Calculated properties

gaseous WO2(OH)(OtBu)⁺, doublet, cation of: (tert-butoxo)(hydroxo)dioxotungsten / ωB97X-D3(BJ) / Hirshfeld spin population on the hydroxo ligand 0.00 / OtBu Hirshfeld spin population 0.96